DFT results

According to r2SCAN, S-doped Au Σ5 (310)[001] symmetric tilt grain boundary (fcc) (solute coverage of one atom per 0.54 nm²) (remark: not checked against measurements) has a free-surface segregation energy from a substitutional site in bulk Au (negative if bound) (solute at its most stable site on either fracture surface) of -2.12 eV.